DFT results

According to rVV10, a 2D slab of monoclinic RhSbS$_3$ (space group P2$_1$/m, No. 11) (1L) has an ionization potential of 5.36 eV.

At the rMS-RPBEl level, ZrTiN (space group Pmmn) shows an electronic DOS in a window of about ±0.2 eV centered on the Fermi energy of 0.719 states/eV per atom.

According to HSE12s, cubic Pt$_3$Al (space group Pm$\bar{3}$m, No. 221) has an electronic DOS in a window of about ±0.4 eV centered on the Fermi energy of 0.498 states/eV per atom.

According to rev-vdW-DF2, the (010) surface of monoclinic ordered GeS$_{0.4}$Se$_{0.4}$Te$_{0.2}$ (space group Cm, No. 8) (thickness t = 5.9 Å) has a theoretical E$_g$^dir of 1.199 eV.